Formula	Space group	System	Method	Remark	Result
ordered Mg0.5Zn0.5MoN2	P-3m1	neutral vacant molybdenum site (VMo), simulation box of 32 atoms	PBEsol+DMFT	-	largest long-lived d-shell local moment in the paramagnetic state 0.182 Bohr magnetons; largest instantaneous d-shell magnetic moment 1.663 Bohr magnetons
HfPdGe	P63mc	arsenic replacing germanium (AsGe), 1-in-12 replacement	PBEsol+DMFT	-	largest long-lived d-shell local moment in the paramagnetic state 0.036 Bohr magnetons; largest instantaneous d-shell magnetic moment 0.812 Bohr magnetons
ordered VSnS2.5Se1.5	Pm	lead replacing tin (Pb_Sn) (next to 3 S and 3 Se), 1-in-4 replacement	PBEsol+DMFT	doubtful: the cells may differ in a second way, such as a distortion that only some of them made, so their differences needn't come from the stated change	largest long-lived d-shell local moment in the paramagnetic state 1.020 Bohr magnetons; largest instantaneous d-shell magnetic moment 1.984 Bohr magnetons
L12 Fe3Ge	-	silicon replacing iron (SiFe), 1-in-24 replacement	PBEsol+DMFT	-	largest long-lived d-shell local moment in the paramagnetic state 2.217 Bohr magnetons; largest instantaneous d-shell magnetic moment 2.526 Bohr magnetons
TiBr2	C2/m	neutral vacant bromine site (VBr) (site 2 of 2), simulation box of 36 atoms	PBEsol+DMFT	-	largest long-lived d-shell local moment in the paramagnetic state 0.609 Bohr magnetons; largest instantaneous d-shell magnetic moment 1.692 Bohr magnetons
W2NiP3(100) slab	C2/m	12.1 Å thick layer	PBEsol+DMFT	-	largest long-lived d-shell local moment in the paramagnetic state 0.066 Bohr magnetons; largest instantaneous d-shell magnetic moment 1.019 Bohr magnetons; quasiparticle mass renormalisation 1.053
Ti4Cu2O	Fd-3m	Ta substituting for Cu, 1 in 8	PBEsol+DMFT	-	largest long-lived d-shell local moment in the paramagnetic state 0.488 Bohr magnetons; largest instantaneous d-shell magnetic moment 1.689 Bohr magnetons
Ba3Fe2AlO9	P-3m1	strontium replacing barium (SrBa) (site 2 of 2), 1-in-9 replacement	PBEsol+DMFT	-	largest long-lived d-shell local moment in the paramagnetic state 4.515 Bohr magnetons; largest instantaneous d-shell magnetic moment 4.565 Bohr magnetons
LiZrMn2Se6	P-3m1	neutral vacant selenium site (VSe) (next to 3 Mn), simulation box of 30 atoms	PBEsol+DMFT	-	largest long-lived d-shell local moment in the paramagnetic state 3.996 Bohr magnetons; largest instantaneous d-shell magnetic moment 4.099 Bohr magnetons
β-Si3N4	-	rhodium replacing silicon (RhSi), 1-in-18 replacement	PBEsol+DMFT	-	largest long-lived d-shell local moment in the paramagnetic state 0.598 Bohr magnetons; largest instantaneous d-shell magnetic moment 1.358 Bohr magnetons
TiMn2Pt	P4/mmm	-	PBEsol+DMFT	-	largest long-lived d-shell local moment in the paramagnetic state 3.043 Bohr magnetons; largest instantaneous d-shell magnetic moment 3.336 Bohr magnetons
CaNbIr2Al	I-4m2	(100) surface, 4.1 Å film	PBEsol+DMFT	-	largest long-lived d-shell local moment in the paramagnetic state 0.356 Bohr magnetons; largest instantaneous d-shell magnetic moment 1.777 Bohr magnetons
CoPtNi4	Cmmm	-	PBEsol+DMFT	-	largest long-lived d-shell local moment in the paramagnetic state 1.281 Bohr magnetons; largest instantaneous d-shell magnetic moment 1.763 Bohr magnetons; quasiparticle mass renormalisation 2.453
BaLaFeO4	I4mm	-	PBEsol+DMFT	-	largest long-lived d-shell local moment in the paramagnetic state 4.630 Bohr magnetons; largest instantaneous d-shell magnetic moment 4.664 Bohr magnetons
Co3Ni2Ag	P-6m2	-	PBEsol+DMFT	-	largest long-lived d-shell local moment in the paramagnetic state 0.845 Bohr magnetons; largest instantaneous d-shell magnetic moment 1.629 Bohr magnetons; quasiparticle mass renormalisation 2.275
MnFe5Al6(010) slab	Cmmm	6.1 Å thick layer	PBEsol+DMFT	-	largest long-lived d-shell local moment in the paramagnetic state 2.796 Bohr magnetons; largest instantaneous d-shell magnetic moment 3.089 Bohr magnetons